Simulation summary

Formula, Symmetry, Theory, Remark, Energy of mixing from MgV2O6 and MgV2S6 in the C2/m structure [meV/atom]
MgV2S4O2, Cm, LDA, doubtful: it includes the strain energy of another functional's geometry, 57.58